Simulation summary

formula	space group	case	method	result
FeI2	P-3m1	neutral Fe vacancy, 27-atom cell	DFT (LDA)	electronic DOS in a window of about ±0.4 eV centered on the Fermi energy 1.013 states/eV per atom; spin polarization near the Fermi level -80.04 %; total magnetic moment per cell 33.97 Bohr magnetons; largest local magnetic moment (spin contribution) 3.515 Bohr magnetons
chromium arsenide	-	slab model of the (010) surface, ≈7 Å thick, As → P substitution at the outermost As sites	DFT-PBE	vacuum work function 4.6 eV
Al1 B1 N2(11-20) surface	P3m1	7.1 Å thick film	PET-MAD-S 1.6+D3(BJ) (machine-learned potential)	E<sub>surf</sub> 1.4 J/m^2
Cl1 Cu2 N2 Sc1	P-6m2	zirconium on the scandium site, substituted fraction x = 1/4	vdW-DF-cx	electronic DOS in a window of about ±0.4 eV centered on the Fermi energy 0.727 states/eV per atom
ordered Hf<sub>0.25</sub>Ti<sub>0.75</sub>(0001) surface	P6<sub>3</sub>/mmc	4.7 Å thick film	DFT-r2SCAN	⟨d<sub>NN</sub>⟩ 2.684 Å; distance between the top and bottom atomic planes of the slab 2.867 Å; shortest interatomic distance 2.621 Å
Ag1 Al1 S1 Se1(010) surface	Cc	8.2 Å thick film	DFT-HSE06	computed smallest direct gap 2.950 eV
NiAs-type aluminum arsenide	P6<sub>3</sub>/mmc	neutral aluminum self-interstitial, 72-atom host supercell	DFT-PBE	electronic DOS in a window of about ±0.4 eV centered on the Fermi energy 0.161 states/eV per atom
Ag3 Sb1	Pmmn	neutral silver vacancy (site 1 of 2), 32-atom supercell, Ag-rich conditions	DFT-PBE	E<sub>f</sub> 0.0 eV